Simulation summary

Li7Rh7B4 (Cmmm, orthorhombic)
functional: r2SCAN meta-GGA
energy of formation: -0.4 eV/atom

Ra2MgTeO6 (P6_3mc, hexagonal)
functional: HSE06 hybrid DFT
calculated least direct gap: 4.38 eV

NiAlSi (F-43m), no spin
functional: r2SCAN meta-GGA
volume: 14 Å³/atom

Eu2RhPt (Amm2, orthorhombic)
functional: r2SCAN meta-GGA
energy of formation: -0.7 eV/atom